Relaxed structures from a DFT study of N on O's site near the interface of amorphous Al2O3 on amorphous In3GaZn2O8

They can include metastable forms and reference structures, such as a clean host or a free molecule. Learned potentials proposed many of the starting structures, and made any amorphous part.

A periodic cell (Al52Ga10In30NO157Zn20, charge +1), relaxed in r2SCAN:
270
Lattice="11 0 0 0 11 0 0 0 26.1985" pbc="T T T"
O 7.523 9.458 0.242
O 0.352 10.137 0.217
In 8.302 3.464 0.315
In 2.536 3.767 0.595
O 5.577 7.111 0.613
Zn 6.852 0.198 0.812
Zn 3.545 0.391 0.758
O 9.284 5.14 0.949
Ga 5.736 5.22 1.058
In 3.501 7.454 1.099
In 9.394 9.175 1.063
O 5.951 3.162 1.17
O 1.34 7.793 1.199
O 3.853 5.214 1.415
In 0.108 6.073 1.385
Zn 0.04 2.49 1.599
O 9.18 2.237 1.732
O 3.281 9.716 1.716
O 3.268 2.083 1.903
Zn 1.345 9.755 1.966
O 1.023 4.041 2.269
O 9.409 7.482 2.339
O 5.862 0.109 2.472
O 0.868 0.784 2.604
Zn 8.466 5.677 2.619
O 8.867 10.508 2.622
In 5.298 2.123 2.837
O 6.556 5.631 2.761
O 3.981 7.285 3.153
Zn 4.103 5.237 3.412
Ga 10.327 0.137 3.529
Ga 2.344 1.591 3.472
Zn 8.846 2.771 3.535
In 4.388 9.54 3.487
O 0.564 6.594 3.662
O 0.194 9.432 3.724
O 7.14 2.002 3.964
O 9.437 4.555 4.005
Ga 10.166 7.785 3.999
O 6.246 8.923 4.142
O 3.661 0.501 4.225
O 4.717 3.601 4.231
In 7.322 10.715 4.197
In 0.651 4.5 4.311
Zn 2.332 7.21 4.267
O 9.998 1.529 4.632
In 6.452 6.92 4.557
O 2.636 5.364 4.838
O 1.766 2.64 4.867
O 8.757 7.269 5.121
O 3.003 8.87 5.061
Zn 1.285 9.686 5.336
In 6.326 2.957 5.638
O 6.894 5.106 5.69
O 8.939 10.129 5.669
Zn 4.358 0.526 6.035
O 6.407 0.469 6.005
In 8.972 5.013 6.069
In 3.191 3.934 6.163
O 0.069 4.746 6.331
O 5.185 7.046 6.261
O 0.337 8.172 6.294
In 9.147 1.064 6.509
Zn 1.149 1.709 6.512
O 4.541 2.398 6.608
O 8.134 2.997 6.75
O 1.257 10.788 6.86
In 3.744 8.288 7.013
In 8.946 8.443 6.998
Zn 5.867 5.603 7.333
Zn 0.391 6.283 7.346
N 1.443 7.897 7.431
O 10.615 1.937 7.603
O 4.309 10.307 7.57
O 2.122 2.938 7.717
O 9.399 6.43 7.708
O 4.2 4.763 8.05
In 6.417 10.726 8.023
O 7.23 8.728 8.19
Ga 0.888 9.599 8.204
O 8.326 0.573 8.392
In 3.986 2.579 8.693
O 10.13 9.26 8.839
O 5.932 1.717 8.9
In 7.761 2.784 8.86
O 6.835 4.846 8.899
In 0.389 3.05 9.126
O 3.949 8.046 9.125
Zn 8.615 5.607 9.295
O 9.438 3.861 9.701
In 3.868 10.113 9.807
Zn 2.29 7.548 9.942
O 1.703 9.718 9.861
O 3.224 1.106 9.989
In 4.853 5.224 10.039
In 9.298 0.099 10.149
In 6.789 8.317 10.223
O 5.964 10.243 10.191
O 1.867 3.728 10.406
Ga 10.242 8.101 10.361
O 10.822 1.422 10.463
O 8.627 7.182 10.493
O 0.596 6.908 10.563
Zn 1.461 0.485 10.703
O 4.649 3.266 10.7
Zn 5.954 1.627 10.904
O 7.948 1.651 10.877
O 3.259 6.271 11.136
O 6.051 6.539 11.115
O 9.863 9.536 11.536
Ga 3.046 2.713 11.573
In 9.277 2.902 11.844
In 1.49 5.269 11.88
O 3.717 9.505 11.981
Zn 7.998 6.301 12.182
In 4.539 7.478 12.314
O 2.119 1.272 12.35
O 10.837 4.045 12.417
O 7.945 4.466 12.575
O 6.325 8.654 12.552
O 5.262 1.265 12.669
Zn 5.464 10.381 12.762
O 2.906 4.008 12.883
O 10.023 1.398 13.317
Ga 9.93 8.973 13.312
O 8.701 7.569 13.498
Ga 0.845 1.427 13.628
In 2.46 9.458 13.642
O 0.627 8.351 13.71
O 0.944 5.641 14.041
O 3.447 7.538 14.007
Ga 5.865 2.066 14.188
O 5.68 3.909 14.236
Al 10.957 4.215 14.151
Al 7.533 4.193 14.276
Zn 3.844 4.487 14.381
O 7.68 2.391 14.466
In 7.131 8.52 14.556
O 6.28 10.425 14.643
O 1.291 10.918 14.579
O 0.909 2.87 14.757
O 9.39 9.916 14.824
O 9.426 4.498 14.987
Al 0.744 7.079 14.95
In 9.134 1.08 15.224
O 7.272 5.698 15.332
O 3.057 9.382 15.715
O 10.197 7.242 15.85
O 5.213 1.568 15.904
O 4.04 5.765 15.905
Al 8.96 5.954 15.94
Al 3.643 7.637 15.858
O 5.621 7.68 15.918
O 1.917 6.896 16.221
Al 6.106 0.055 16.263
O 2.983 3.525 16.295
Al 9.751 8.946 16.312
Al 1.806 10.509 16.274
Al 5.766 5.844 16.376
Al 1.208 2.641 16.522
O 8.065 8.463 16.614
O 10.367 2.055 16.716
Al 2.358 5.196 16.691
O 7.787 0.39 16.775
O 2.034 1.13 16.878
Al 4.519 2.864 16.947
O 0.268 9.706 16.944
O 0.615 4.318 17.057
O 5.724 4.171 17.212
Al 9.757 3.571 17.432
O 5.478 9.847 17.386
O 8.865 5.146 17.513
Al 6.523 8.277 17.478
O 8.019 2.869 17.847
O 3.851 7.754 17.858
O 6.604 6.408 17.956
Al 7.248 4.446 18.113
O 2.57 10.246 18.218
Al 7.887 1.207 18.341
Al 4.076 9.408 18.349
O 4.183 2.017 18.438
O 2.525 5.311 18.445
Al 2.515 1.124 18.706
Al 0.812 9.613 18.681
O 1.401 2.573 18.798
Al 2.697 6.969 18.94
Al 1.089 4.378 19.086
O 6.447 0.595 19.186
O 10.163 3.495 19.226
O 1.307 7.994 19.172
O 6.806 8.559 19.239
O 10.133 9.091 19.294
O 9.3 0.874 19.367
Al 10.858 1.849 19.537
O 0.012 5.747 19.497
O 0.767 0.208 19.563
Al 7.191 6.827 19.681
Al 5.038 1.543 19.945
O 7.478 4.745 19.873
Al 10.644 7.441 19.935
Al 9.405 5.046 20.014
O 8.896 6.819 20.059
O 4.51 9.375 20.145
Al 6.359 9.998 20.301
Al 9.45 10.352 20.278
O 3.33 0.882 20.396
O 3.421 6.794 20.535
O 5.868 2.852 20.931
O 1.833 4.309 20.881
O 5.911 6.41 20.862
O 7.946 10.209 21.096
O 0.409 1.912 21.277
Al 6.093 4.66 21.296
Al 4.801 7.779 21.29
O 5.532 0.372 21.41
Al 0.921 0.198 21.464
Al 3.761 10.486 21.494
Al 2.932 5.501 21.617
O 2.048 9.834 21.561
O 9.754 4.672 21.724
O 0.13 7.433 21.651
O 10.385 10.408 21.753
O 6.145 8.781 21.97
Al 1.372 3.094 22.076
O 4.346 4.579 22.19
Al 6.411 1.715 22.252
Al 1.688 8.158 22.402
Al 0.137 5.759 22.56
O 3.613 8.282 22.588
O 8.106 2.15 22.676
Al 7.551 9.506 22.663
O 7.143 4.784 22.812
O 1.913 6.32 22.791
Al 8.703 3.878 22.902
O 2.766 2.394 22.966
O 0.681 4.062 23.313
O 3.936 10.896 23.323
O 0.969 0.434 23.449
Al 10.452 9.989 23.447
Al 4.117 3.404 23.502
O 8.986 8.858 23.482
O 7.018 10.979 23.642
O 5.559 2.372 23.679
Al 2.611 0.873 23.882
O 0.75 8.815 23.882
O 10.112 5.936 23.993
O 5.009 6.403 24.079
Al 8.338 1.23 24.225
Al 6.549 5.705 24.235
Al 4.113 7.854 24.209
Al 5.359 10.741 24.371
O 9.271 3.468 24.546
Al 9.29 7.367 24.472
O 9.778 0.282 24.582
O 7.575 7.054 24.838
O 5.353 9.04 24.828
Al 10.957 4.093 24.904
O 3.987 3.394 25.281
Al 0.46 0.715 25.354
O 2.798 8.024 25.36
O 2.284 0.752 25.567
Al 5.653 2.586 25.602
O 6.566 4.542 25.574
Al 1.014 8.45 25.647
O 7.417 1.737 25.655
O 5.142 0.74 25.832
O 0.344 2.457 25.833
Al 6.542 8.155 25.813
O 10.254 7.837 25.863
O 1.049 5.041 25.959

A periodic cell (Al52Ga10In30NO157Zn20, charge +2, net moment 1 μB), relaxed in r2SCAN:
270
Lattice="11 0 0 0 11 0 0 0 26.1985" pbc="T T T"
O 0.368 10.15 0.217
In 8.315 3.46 0.291
O 7.505 9.45 0.294
In 2.541 3.737 0.583
O 5.573 7.119 0.639
Zn 6.786 0.167 0.826
Zn 3.547 0.365 0.773
O 9.373 5.106 0.92
Ga 5.75 5.228 1.029
O 5.983 3.166 1.135
In 3.484 7.433 1.095
In 9.399 9.172 1.073
O 1.342 7.811 1.191
O 3.875 5.184 1.42
In 0.169 6.072 1.399
Zn 0.018 2.51 1.583
O 9.161 2.228 1.726
O 3.303 9.695 1.74
O 3.319 2.034 1.959
Zn 1.36 9.754 1.953
O 1.073 4.007 2.277
O 9.449 7.477 2.362
O 5.794 0.104 2.538
O 0.84 0.812 2.563
Zn 8.553 5.64 2.575
O 6.636 5.588 2.714
O 8.904 10.459 2.682
In 5.364 2.174 2.795
O 3.914 7.266 3.163
Zn 4.061 5.204 3.406
Ga 10.384 0.101 3.545
Ga 2.3 1.59 3.463
Zn 8.886 2.719 3.544
In 4.415 9.435 3.498
O 0.614 6.577 3.644
O 0.309 9.441 3.775
O 7.175 1.955 3.958
O 9.486 4.511 3.995
Ga 10.242 7.798 4.008
O 6.298 8.857 4.115
O 4.718 3.559 4.231
In 7.324 10.685 4.194
In 0.675 4.51 4.317
O 3.216 0.214 4.376
Zn 2.355 7.205 4.44
In 6.601 6.84 4.471
O 10.013 1.469 4.668
O 1.764 2.655 4.87
O 2.66 5.342 4.869
O 8.809 7.254 5.12
Zn 1.712 9.86 5.218
O 3.288 8.726 5.309
In 6.328 2.843 5.645
O 6.933 4.961 5.617
O 8.843 10.079 5.746
O 6.284 0.411 5.957
Zn 4.27 0.517 5.997
O 0.777 8.014 6.002
In 8.975 4.903 6.053
In 3.202 3.911 6.175
O 5.52 6.982 6.27
O 0.051 4.713 6.372
Zn 1.12 1.742 6.502
In 9.216 0.988 6.551
O 4.516 2.355 6.611
O 8.14 2.899 6.761
O 1.1 10.791 6.752
In 8.664 8.393 7.006
In 4.387 8.396 7.093
Zn 5.97 5.441 7.303
N 1.063 7.883 7.316
Zn 0.225 6.176 7.516
O 10.619 1.934 7.651
O 2.117 2.936 7.725
O 9.252 6.416 7.683
O 4.294 10.42 7.653
O 4.239 4.755 8.027
Ga 0.797 9.655 8.127
In 6.387 10.862 8.06
O 6.952 8.749 8.165
O 8.326 0.556 8.421
In 3.969 2.582 8.709
O 10.037 9.245 8.76
O 5.941 1.788 8.906
In 7.808 2.786 8.877
O 6.844 4.799 8.937
O 3.995 8.069 9.119
In 0.401 3.041 9.166
Zn 8.583 5.609 9.348
O 9.463 3.886 9.709
O 1.665 9.7 9.758
In 3.844 10.137 9.846
Zn 2.297 7.572 9.893
O 3.197 1.117 10.009
In 4.851 5.219 10.035
In 9.273 0.108 10.198
O 5.95 10.322 10.235
O 0.56 6.877 10.344
Ga 10.215 8.108 10.293
In 6.719 8.368 10.273
O 1.897 3.719 10.404
O 10.816 1.408 10.474
O 8.573 7.235 10.461
Zn 1.441 0.456 10.708
O 4.642 3.268 10.705
Zn 5.954 1.656 10.926
O 7.944 1.675 10.886
O 3.226 6.301 11.098
O 6.02 6.548 11.118
O 9.894 9.529 11.504
Ga 3.056 2.688 11.598
In 9.257 2.92 11.881
In 1.503 5.258 11.86
O 3.673 9.497 11.962
Zn 7.967 6.329 12.173
In 4.507 7.467 12.33
O 2.102 1.25 12.354
O 10.845 4.048 12.393
O 7.922 4.491 12.547
O 6.282 8.67 12.544
O 5.219 1.288 12.675
Zn 5.433 10.402 12.773
O 2.92 4.014 12.875
O 10.01 1.399 13.308
Ga 9.926 8.986 13.298
O 8.673 7.606 13.458
Ga 0.83 1.427 13.635
O 0.622 8.355 13.671
In 2.444 9.479 13.653
O 0.945 5.66 13.997
O 3.42 7.551 14.01
Al 10.96 4.233 14.131
Ga 5.853 2.087 14.19
O 5.672 3.929 14.224
Al 7.521 4.217 14.257
O 7.676 2.408 14.426
Zn 3.826 4.478 14.405
In 7.121 8.536 14.557
O 6.269 10.442 14.635
O 1.267 10.924 14.593
O 0.908 2.886 14.739
O 9.385 9.928 14.807
O 9.416 4.526 14.93
Al 0.742 7.089 14.925
In 9.117 1.095 15.222
O 7.266 5.721 15.312
O 3.048 9.396 15.713
O 10.186 7.255 15.811
O 5.209 1.584 15.901
O 4.034 5.781 15.909
Al 8.958 5.957 15.918
Al 3.632 7.648 15.866
O 5.614 7.695 15.911
O 1.902 6.901 16.207
Al 6.095 0.067 16.261
O 2.983 3.54 16.282
Al 9.748 8.956 16.299
Al 1.799 10.52 16.289
Al 5.764 5.859 16.371
Al 1.198 2.654 16.509
O 8.06 8.484 16.604
O 10.358 2.074 16.696
Al 2.348 5.208 16.695
O 7.777 0.406 16.768
O 2.026 1.149 16.877
Al 4.516 2.878 16.949
O 0.258 9.713 16.947
O 0.612 4.327 17.047
O 5.727 4.183 17.201
Al 9.755 3.573 17.448
O 5.47 9.857 17.381
O 8.863 5.145 17.484
Al 6.521 8.29 17.476
O 8.017 2.874 17.851
O 6.607 6.421 17.947
O 3.838 7.768 17.852
Al 7.249 4.455 18.107
O 2.562 10.259 18.21
Al 7.884 1.212 18.343
O 4.178 2.03 18.437
O 2.519 5.321 18.446
Al 4.069 9.42 18.35
Al 2.509 1.139 18.709
Al 0.804 9.621 18.687
O 1.394 2.585 18.806
Al 2.694 6.979 18.944
Al 1.091 4.387 19.1
O 6.443 0.6 19.185
O 10.158 3.504 19.236
O 1.304 8.004 19.175
O 6.805 8.568 19.235
O 10.131 9.1 19.304
O 9.3 0.883 19.368
O 0.008 5.753 19.501
O 0.767 0.218 19.57
Al 10.858 1.859 19.554
Al 7.192 6.837 19.677
Al 5.035 1.55 19.942
O 7.481 4.756 19.866
Al 10.642 7.45 19.941
Al 9.404 5.056 20.03
O 8.895 6.828 20.063
O 4.508 9.383 20.143
Al 6.359 10.005 20.301
Al 9.452 10.364 20.285
O 3.331 0.889 20.394
O 3.423 6.802 20.534
O 5.87 2.859 20.926
O 1.835 4.319 20.887
O 5.912 6.416 20.857
O 7.946 10.217 21.097
O 0.411 1.922 21.291
Al 6.095 4.668 21.289
Al 4.802 7.787 21.284
O 5.532 0.378 21.414
Al 0.924 0.208 21.472
Al 3.761 10.494 21.497
Al 2.938 5.509 21.619
O 2.049 9.845 21.568
O 9.754 4.685 21.74
O 0.132 7.437 21.656
O 10.385 10.424 21.763
O 6.148 8.782 21.965
Al 1.376 3.105 22.087
Al 6.412 1.723 22.242
O 4.352 4.588 22.193
Al 1.693 8.167 22.402
Al 0.151 5.769 22.565
O 3.621 8.291 22.587
O 8.106 2.14 22.683
Al 7.558 9.498 22.658
O 7.146 4.784 22.805
O 1.925 6.334 22.793
Al 8.701 3.867 22.901
O 2.772 2.401 22.972
O 0.695 4.081 23.32
O 3.935 10.901 23.332
O 0.976 0.442 23.469
Al 4.123 3.41 23.502
O 8.993 8.858 23.481
Al 10.457 9.996 23.455
O 5.561 2.367 23.677
O 7.02 10.958 23.651
Al 2.618 0.885 23.895
O 0.754 8.821 23.882
O 10.155 5.951 24.024
O 5.015 6.404 24.099
Al 8.326 1.199 24.223
Al 6.561 5.715 24.223
Al 4.113 7.853 24.208
Al 5.361 10.729 24.367
O 9.278 3.501 24.544
Al 9.3 7.375 24.476
O 9.78 0.283 24.593
O 7.583 7.063 24.844
O 5.354 9.035 24.837
Al 10.954 4.161 24.906
O 4.005 3.385 25.286
Al 0.464 0.738 25.358
O 2.8 8.029 25.361
O 2.297 0.789 25.588
O 7.415 1.731 25.646
Al 5.668 2.57 25.582
O 6.591 4.562 25.569
Al 1.015 8.463 25.642
O 5.149 0.723 25.844
O 0.352 2.488 25.831
Al 6.538 8.151 25.823
O 10.251 7.861 25.868
O 1.096 5.06 25.964

A periodic cell (Al52Ga10In30NO157Zn20, charge +3), relaxed in r2SCAN:
270
Lattice="11 0 0 0 11 0 0 0 26.1985" pbc="T T T"
In 8.341 3.423 0.332
O 7.563 9.397 0.309
O 0.416 10.105 0.251
In 2.562 3.733 0.506
O 5.63 7.09 0.657
Zn 6.833 0.128 0.778
Zn 3.573 0.363 0.771
O 9.323 5.111 0.938
Ga 5.786 5.183 1
O 6.016 3.139 1.121
In 3.572 7.416 1.143
In 9.461 9.159 1.075
O 1.432 7.734 1.241
In 0.144 6.072 1.264
O 3.895 5.168 1.41
Zn 0.064 2.69 1.626
O 9.232 2.26 1.822
O 3.336 9.67 1.751
O 3.32 2.095 1.89
Zn 1.396 9.688 1.961
O 1.046 4.266 2.319
O 9.633 7.458 2.356
O 5.823 0.098 2.486
O 0.849 0.981 2.532
Zn 8.594 5.696 2.638
O 6.675 5.495 2.664
O 8.923 10.459 2.683
In 5.406 2.142 2.77
Zn 3.917 4.959 3.345
O 4.127 7.219 3.255
Ga 10.401 0.227 3.436
Ga 2.338 1.699 3.431
In 4.433 9.55 3.521
Zn 8.896 2.729 3.641
O 0.354 9.559 3.687
O 7.189 1.947 3.999
O 9.478 4.524 4.045
O 0.654 6.787 4.12
Ga 10.182 7.875 4.089
O 4.596 3.364 4.222
O 6.259 8.897 4.164
In 7.276 10.735 4.175
O 3.258 0.282 4.285
In 6.266 6.796 4.258
In 0.619 4.676 4.419
Zn 2.499 7.212 4.452
O 10.066 1.415 4.792
O 1.689 2.762 4.809
O 2.732 5.344 4.878
O 8.578 7.18 4.893
Zn 1.76 9.973 5.02
O 3.254 8.725 5.383
O 6.692 4.87 5.587
In 6.2 2.72 5.716
O 8.567 10.047 5.764
O 6.083 0.477 5.953
In 8.801 4.977 6.019
O 10.891 8.824 6.008
Zn 3.904 0.556 6.196
In 3.098 3.919 6.237
Zn 0.988 1.722 6.311
O 5.872 7.213 6.354
O 10.918 4.913 6.502
In 9.081 0.916 6.588
O 1.774 10.951 6.63
O 8.162 2.91 6.738
In 7.924 8.243 6.673
O 4.341 2.383 6.756
N 0.369 8.452 7.085
In 4.444 8.454 7.148
Zn 5.855 5.443 7.26
O 8.904 6.55 7.548
O 1.878 2.923 7.644
Zn 10.921 6.502 7.597
O 10.798 1.118 7.8
O 4.246 10.427 7.787
In 6.25 0.01 8.098
O 4.122 4.874 8.053
Ga 0.685 10.349 8.07
O 6.748 8.906 8.28
O 8.175 0.72 8.446
O 9.98 9.589 8.789
O 5.815 1.933 8.883
In 3.715 2.735 8.892
In 7.696 2.877 8.876
O 6.778 4.87 8.916
In 0.307 3.11 9.053
O 3.821 8.026 9.084
Zn 8.516 5.715 9.282
O 9.43 3.963 9.493
O 0.389 6.974 9.565
Zn 2.237 7.241 9.711
O 1.565 10.051 9.664
In 3.7 10.094 9.886
In 9.31 0.194 10.129
In 4.913 5.219 10.072
Ga 10.2 8.289 10.098
O 3.312 1.166 10.24
O 1.944 3.708 10.18
O 8.595 7.324 10.417
In 6.759 8.51 10.384
O 5.839 10.442 10.371
O 10.745 1.626 10.534
Zn 1.396 0.683 10.759
O 4.717 3.309 10.803
Zn 5.989 1.577 10.852
O 7.942 1.71 10.897
O 3.16 6.227 11.132
O 6 6.632 11.101
O 9.938 9.563 11.484
Ga 3.53 2.24 11.938
In 9.3 2.873 11.925
In 1.748 4.845 11.916
O 3.649 9.465 11.972
Zn 8.037 6.337 12.128
In 4.478 7.467 12.328
O 10.885 4.048 12.406
O 2.143 1.016 12.504
O 7.973 4.499 12.503
O 6.273 8.697 12.564
O 5.113 1.343 12.695
Zn 5.38 10.406 12.746
O 3.031 3.649 13.002
O 10.037 1.368 13.332
Ga 9.957 8.958 13.251
O 8.67 7.614 13.418
O 0.641 8.265 13.596
Ga 0.841 1.341 13.729
In 2.408 9.481 13.655
O 3.411 7.542 14.012
O 1.135 5.524 14.06
Ga 5.896 2.085 14.231
O 5.717 3.922 14.194
Al 0.011 4.193 14.16
Al 7.559 4.221 14.219
O 7.718 2.393 14.376
Zn 3.863 4.416 14.479
In 7.16 8.581 14.548
O 6.274 10.506 14.596
O 1.168 10.818 14.678
O 0.921 2.826 14.778
O 9.392 9.881 14.782
O 9.447 4.514 14.894
Al 0.813 7.021 14.869
In 9.133 1.058 15.236
O 7.298 5.699 15.3
O 10.234 7.205 15.744
O 3.093 9.398 15.699
O 5.224 1.592 15.918
O 4.062 5.775 15.901
Al 8.988 5.933 15.903
Al 3.658 7.644 15.861
O 5.654 7.694 15.893
O 1.925 6.909 16.209
Al 6.095 0.061 16.258
O 3.004 3.53 16.304
Al 9.801 8.9 16.262
Al 1.821 10.467 16.331
Al 5.798 5.855 16.358
Al 1.222 2.62 16.557
O 8.11 8.448 16.59
O 10.372 2.037 16.72
Al 2.348 5.206 16.685
O 7.78 0.389 16.76
O 2.066 1.11 16.878
Al 4.532 2.876 16.984
O 0.622 4.307 17.047
O 0.277 9.651 16.974
O 5.748 4.175 17.195
O 5.5 9.837 17.373
Al 9.773 3.544 17.458
O 8.888 5.117 17.468
Al 6.567 8.274 17.468
O 3.871 7.745 17.848
O 8.033 2.849 17.852
O 6.641 6.409 17.938
Al 7.274 4.437 18.097
O 2.589 10.216 18.215
Al 7.904 1.185 18.346
O 2.536 5.304 18.436
Al 4.108 9.392 18.356
O 4.201 2.009 18.456
Al 2.533 1.1 18.713
Al 0.822 9.576 18.708
O 1.411 2.557 18.774
Al 2.729 6.956 18.946
Al 1.118 4.365 19.097
O 6.468 0.569 19.194
O 10.179 3.475 19.241
O 1.336 7.967 19.203
O 6.841 8.552 19.231
O 10.163 9.068 19.344
O 9.322 0.849 19.369
Al 10.877 1.827 19.543
O 0.036 5.721 19.525
O 0.798 0.189 19.563
Al 7.222 6.818 19.672
O 7.505 4.728 19.858
Al 5.062 1.519 19.955
Al 9.426 5.026 20.036
Al 10.668 7.418 19.963
O 8.921 6.796 20.067
O 4.543 9.351 20.152
Al 6.391 9.976 20.312
Al 9.476 10.339 20.301
O 3.353 0.853 20.401
O 3.464 6.771 20.533
O 5.907 2.824 20.934
O 1.888 4.275 20.87
O 5.951 6.392 20.86
O 7.973 10.194 21.116
O 0.449 1.889 21.276
Al 6.134 4.639 21.28
Al 4.839 7.755 21.293
O 5.557 0.344 21.425
Al 0.955 0.176 21.459
Al 3.789 10.46 21.502
Al 2.975 5.476 21.611
O 2.076 9.811 21.577
O 9.777 4.655 21.744
O 0.148 7.409 21.683
O 10.413 10.408 21.778
O 6.185 8.752 21.985
Al 1.423 3.065 22.067
Al 6.46 1.682 22.239
O 4.393 4.563 22.191
Al 1.723 8.129 22.408
Al 0.178 5.729 22.558
O 3.651 8.252 22.598
O 8.151 2.102 22.679
Al 7.601 9.469 22.676
O 7.181 4.748 22.8
O 1.952 6.29 22.784
Al 8.73 3.828 22.899
O 2.809 2.36 22.968
O 0.718 4.03 23.293
O 3.959 10.861 23.34
O 0.993 0.414 23.484
Al 4.17 3.367 23.478
O 9.046 8.842 23.512
Al 10.515 9.989 23.473
O 5.607 2.324 23.674
O 7.067 10.936 23.665
Al 2.639 0.846 23.894
O 0.803 8.793 23.902
O 10.185 5.893 24.031
O 5.067 6.391 24.122
Al 8.382 1.191 24.235
Al 6.607 5.683 24.215
Al 4.16 7.836 24.218
Al 5.398 10.708 24.359
Al 9.359 7.341 24.478
O 9.824 0.26 24.641
O 9.299 3.433 24.55
O 7.639 7.023 24.846
O 5.404 9.016 24.848
Al 10.971 4.112 24.867
O 4.051 3.372 25.261
Al 0.496 0.728 25.4
O 2.864 8.007 25.396
O 2.322 0.765 25.592
Al 5.707 2.547 25.566
O 6.623 4.516 25.551
O 7.464 1.694 25.673
Al 1.093 8.429 25.652
O 5.179 0.702 25.838
Al 6.589 8.112 25.814
O 0.391 2.489 25.869
O 1.12 5.029 25.897
O 10.333 7.792 25.888
